PBEsol gives W substituting for Co at the coincidence interface of Si-terminated CoSi2(111) with N-terminated WC-type TaN(0001) (one solute atom per 0.86 nm², matched at 7:12 surface cells, rotated by 10.9°, TaN strained by -2.2% and -2.2%) (remark: not checked against measurements; an idealized interface, with no sites tried inside the TaN; a lower structure may exist; the clean interface may be only metastable) a segregation energy from its most stable form, off the lattice sites beside an empty Co site, in bulk CoSi2 (negative if bound) (most stable site) of -2.44 eV.